## a-Al2O3 with an OH site density of 7.2 sites/nm², reaction C3H9OSi* + H2 → C3H10OSi + H* at a full inhibitor layer of (dimethylamino)trimethylsilane (bound by SiMe3(NMe2) + H* → SiC3H9* + C2H7N; 2.7 per nm²), A = 1.11 nm² per cell
r2SCAN+rVV10 results
remark: one patch of a glass that a learned potential made; the slab has a lower form
Bader charge of the reacting Al atom at the transition state: 2.57 e
Bader charge of the reacting O atom at the transition state: -1.55 e